Simulation summary

vdW-DF2 gives CuAuMnGeSe4 (I-4) (remark: doubtful: the cell and its end members may not have kept one structure) an E_mix (ref. Cu2MnGeSe4 and Au2MnGeSe4, both I-42m) of 2.092 meV atom⁻¹.